Calculated properties

Compound, Theory, Lattice constant a (hexagonal axes) [Å], Lattice constant c (hexagonal axes) [Å]
Chevrel-phase LaMo6S8, r²SCAN, 9.203, 11.555